{"compound": "Si3C", "space_group": "R3m", "system": "P = 15 GPa", "method": "GFN1-xTB (tight binding)", "remark": "doubtful: it relaxed to a cell whose proportions differ from the given one's by over 8%", "density of states within about 0.2 eV of the Fermi energy [states/eV per atom]": 0.184, "average vF [10⁵ m/s]": 4.652}
{"compound": "K2TaVS6", "space_group": "P4/mmm", "method": "LDA", "remark": "doubtful", "density of states within about 0.2 eV of the Fermi energy [states/eV per atom]": 0.592}
{"compound": "Bi2TiAlO6", "space_group": "P4/mmm", "method": "PBEsol", "density of states within about 0.2 eV of the Fermi energy [states/eV per atom]": 0.329}
{"compound": "PtCuGa", "space_group": "F-43m", "method": "PBEsol", "density of states within about 0.2 eV of the Fermi energy [states/eV per atom]": 0.418, "average vF [10⁵ m/s]": 9.099}
{"compound": "iron selenide (FeSe)", "space_group": "P4/nmm", "method": "LDA", "remark": "not the ground state; doubtful", "density of states within about 0.2 eV of the Fermi energy [states/eV per atom]": 0.764, "average vF [10⁵ m/s]": 2.475}
{"compound": "Ni3Zn3Ge2", "space_group": "Pmm2", "system": "+3.38% shear, axes [001] and [010]", "method": "vdW-DF-C09", "density of states within about 0.2 eV of the Fermi energy [states/eV per atom]": 0.402, "strain energy [meV atom⁻¹]": 2.386, "shearing stress [GPa]": 1.692}
{"compound": "CaCu2Si2", "space_group": "I4/mmm", "method": "MS2", "density of states within about 0.2 eV of the Fermi energy [states/eV per atom]": 0.300}
{"compound": "SrMoO2S", "space_group": "P4/mmm", "method": "PBEsol", "density of states within about 0.2 eV of the Fermi energy [states/eV per atom]": 0.497}
{"compound": "sodium disulfide (NaS)", "space_group": "Pm-3m", "method": "LDA", "density of states within about 0.2 eV of the Fermi energy [states/eV per atom]": 0.873, "average vF [10⁵ m/s]": 5.090}
{"compound": "ZrNbO4", "space_group": "P-4m2", "system": "+0.75% biaxial strain in the (001) plane", "method": "PBEsol", "remark": "doubtful: the average over energy may be far from the value at the Fermi level itself, and can even change the other way", "density of states within about 0.2 eV of the Fermi energy [states/eV per atom]": 0.637}
{"compound": "FeCo3GeSi3", "space_group": "R3", "method": "PBEsol", "density of states within about 0.2 eV of the Fermi energy [states/eV per atom]": 0.641, "near-EF spin polarization [%]": -49.40, "highest spin magnetic moment among all atomic sites [Bohr magnetons]": 0.394}
{"compound": "CoRu", "space_group": "P6_3/mmc", "method": "rSCAN", "density of states within about 0.2 eV of the Fermi energy [states/eV per atom]": 1.198, "near-EF spin polarization [%]": 2.93, "highest spin magnetic moment among all atomic sites [Bohr magnetons]": 1.781}